Simulation summary

SiGe (P1), neutral O interstitial, 32-atom cell, Si-rich; MACE-MPA-0 (machine-learned potential); defect formation energy -2.8 eV
GeSi3 (C2), neutral missing Si atom (next to 4 Si), 24-atom cell, Si-rich growth conditions; SevenNet-l3i5 (machine-learned potential); defect formation energy 2.2 eV
skutterudite CoAs3, neutral As-on-Co antisite, 32-atom cell, Co-rich growth conditions; DFT-r2SCAN (remark: doubtful: it includes the strain energy of another functional's geometry); defect formation energy 3.6 eV
TaS2, neutral S vacancy in a sheet, 36-atom cell, S-rich; DFT-PBEsol (remark: doubtful); defect formation energy 2.3 eV
CuPt-ordered InGaAs2, neutral missing As atom (next to 1 Ga and 3 In), relative to the pure elements, supercell of 28 atoms; DFT-r2SCAN; defect formation energy 2.5 eV
InSbTe3, neutral missing Sb atom in a sheet, relative to the pure elements, supercell of 20 atoms; DFT-r2SCAN (remark: doubtful: it includes the strain energy of another functional's geometry); defect formation energy 2.2 eV
Co2NiSi6 (P-3m1), neutral missing Si atom (next to 4 Co), relative to the pure elements, supercell of 36 atoms; DFT-PBE; defect formation energy 2.3 eV
RuIrBr6 (P-31m), neutral missing Br atom, relative to the pure elements, supercell of 24 atoms; r²SCAN+D3(BJ); defect formation energy 2.5 eV